Calculated properties

We ran r2SCAN shifted to the HSE06 gap on Cs₃AcAs₂O₆ [P3̄m1] and found that its long-wavelength index of refraction is 1.81, its ε_∞ is 3.27, its real part of the complex refractive index at 589 nm is 1.85, its optical birefringence (λ → ∞) is 0.059, its birefringence Δn at 589 nm is 0.065 and its Abbe coefficient is 30.